Simulation summary

Ca3N2 (P-3m1) was studied in hybrid DFT (HSE06), where its computed band gap equals 2.74 eV. Experimentally, Ca3N2 (α, anti-bixbyite, Ia-3) has a band gap of 1.55 eV.